First-principles data

With GW (G0W0@PBE), we obtain for ScIn2GaO6 (R3) (+2% biaxial strain in the (0001) plane) a calculated bandgap of 3.13 eV.

With PBEsol, we obtain for PtNi2 (Immm) a net magnetization of 0.57 Bohr magnetons per atom.